Simulation summary

crystal & system & method & formation energy with the Fermi level at midgap [eV] \\
\hline
brookite (TiO$_{2}$) & promethium atom occupying a titanium lattice site (PmTi), in the growth that favours it most & r2SCAN with HSE06 band edges & 2.42 \\